Calculated properties

formula; symmetry; functional; distance to the next valence band [eV]
H₂S·2HF; No. 1; r2SCAN+rVV10; 1.86
C₅H₉N₃; No. 14; r2SCAN+rVV10; 0.00
USrRa₂O₆; No. 14; r²SCAN; 0.00
Cs3ClF2; P-3m1; r2SCAN+rVV10; 0.00